Computed values

DFT (PBEsol) run on chalcopyrite SnZnP2 [I-42d, tetragonal], +1.5% [001] uniaxial strain finished: mean transverse strain = -0.492 %
DFT (PBE) run on CdMg2PI2Cl [P4/mmm, tetragonal], +1% [001] uniaxial strain finished: mean transverse strain = -0.187 %
DFT (PBE) run on Mn7NaO7F [P3m1, trigonal], -1.6% [0001] uniaxial strain (remark: not the ground state) finished: mean transverse strain = 0.566 %
DFT (PBE) run on aktashite (Hg3Cu6As4S12), +1% [0001] uniaxial strain finished: mean transverse strain = -0.256 %